a-In-Zn-O (cation ratio In:Zn = 1:3), Zn atom (bonded to 4 O; 3.20 Å from the defect) at an O vacancy (charge 0; the missing O was bonded to 2 In and 1 Zn; nearest metals Zn at 1.2 Å, In at 1.9 Å, In at 2.1 Å, Zn at 3.2 Å and Zn at 3.4 Å) | r2SCAN (remark: not checked against measurements; a learned potential made the glass; with the core hole its sign may differ) | initial-state Zn 1s binding-energy shift (relative to its element's mean in the defect-free film): 0.12 eV | initial-state Zn 1s binding-energy shift (relative to the same atom without the defect): 0.09 eV